Crystal  Space group  Functional  Result
Ba4NiO8Sb  No. 65  r²SCAN+U  elastic modulus c11 195 GPa; elastic modulus c12 62.4 GPa; elastic modulus c13 49.3 GPa; elastic modulus c22 183 GPa; elastic modulus c23 59.0 GPa; elastic modulus c33 195 GPa
ordered Hf0.875Ti0.125O2  No. 1  r2SCAN  elastic modulus c45 25.6 GPa; elastic modulus c46 2.4 GPa; elastic modulus c56 -0.6 GPa
RbUO3  Pm-3m  r²SCAN+U  elastic modulus c11 296 GPa; elastic modulus c12 70.2 GPa; elastic modulus c44 57.4 GPa
strontium ruthenium oxide (Sr3Ru2O9)  No. 2  r2SCAN  elastic modulus c24 -12.8 GPa; elastic modulus c25 -1.2 GPa; elastic modulus c26 -15.3 GPa; elastic modulus c34 -17.7 GPa; elastic modulus c35 0.6 GPa; elastic modulus c36 -2.4 GPa
BaO8Te3  No. 15  r2SCAN  elastic modulus c44 28.6 GPa; elastic modulus c55 39.0 GPa; elastic modulus c66 20.9 GPa; elastic modulus c15 -8.9 GPa; elastic modulus c25 7.8 GPa; elastic modulus c35 17.9 GPa
intermetallic Ir2ZnSn2  No. 164  r2SCAN  elastic modulus c11 222 GPa; elastic modulus c12 128 GPa; elastic modulus c13 115 GPa; elastic modulus c33 278 GPa; elastic modulus c44 65.5 GPa; elastic modulus c14 -8.9 GPa
TaO2F  Imma  r2SCAN  elastic modulus c11 270 GPa; elastic modulus c12 57.8 GPa; elastic modulus c13 185 GPa; elastic modulus c22 596 GPa; elastic modulus c23 55.3 GPa; elastic modulus c33 255 GPa
intermetallic Ba2Rh5Sn4  No. 69  r2SCAN  elastic modulus c11 163 GPa; elastic modulus c12 45.9 GPa; elastic modulus c13 83.7 GPa; elastic modulus c22 114 GPa; elastic modulus c23 64.0 GPa; elastic modulus c33 184 GPa
LiCaGaF6  P-31c  r2SCAN  elastic modulus c11 115 GPa; elastic modulus c12 46.5 GPa; elastic modulus c13 53.6 GPa; elastic modulus c33 103 GPa; elastic modulus c44 49.4 GPa; elastic modulus c15 16.9 GPa
Sr2BiSb2  Immm  r²SCAN+rVV10  elastic modulus c44 14.2 GPa; elastic modulus c55 30.3 GPa; elastic modulus c66 17.4 GPa
intermetallic Ca2PtAl3  No. 194  r2SCAN  elastic modulus c11 147 GPa; elastic modulus c12 35.5 GPa; elastic modulus c13 49.9 GPa; elastic modulus c33 177 GPa; elastic modulus c44 60.7 GPa
C24H20Cd2Cl2N12O2  No. 2  r²SCAN+rVV10  elastic modulus c24 2.9 GPa; elastic modulus c25 -1.1 GPa; elastic modulus c26 2.0 GPa; elastic modulus c34 3.3 GPa; elastic modulus c35 -3.9 GPa; elastic modulus c36 -0.6 GPa